Computed values

YSc2GaN4 in R3m, on the lattice of YSc2InN4
functional: DFT-PBEsol
calculated energy band gap: 0.60 eV

CdHg2S3 in Cm
functional: Stillinger-Weber (force field)
atomic volume: 25.0 A^3/atom